We ran PBEsol on AlN (wurtzite), Sb content 8.33% of cation sites (0 GPa, Al44Sb4N48 quasirandom supercell, single configuration) and found that its longitudinal sound speed along c at open circuit is 9.46 km/s.
We ran PBEsol on (Ca, Si)-codoped w-GaN with Ca on 16.7% and Si on 16.7% of cation sites ((0001) film, in-plane biaxial strain +2%, a single quasi-random Ga32Ca8Si8N48 configuration) (remark: not checked against measurements) and found that its longitudinal sound speed along c at open circuit is 7.25 km/s.
When AlN (wurtzite), La content 25% of cation sites (0 GPa, Al36La12N48 quasirandom supercell, single configuration) is calculated with HSE06, the longitudinal sound speed along c at open circuit is 7.87 km/s.
When wurtzite AlN with Ca on 16.7% of the cation sites and Si on 16.7% of the cation sites ((0001) film at +3% biaxial strain, one quasi-random Al32Ca8Si8N48 cell) is calculated with r²SCAN (remark: not checked against measurements), the longitudinal sound speed along c at open circuit is 9.41 km/s.